DFT results

PW91 gives Ge1 Ir4 Si1 [#187] a formation energy of -0.2 eV per atom.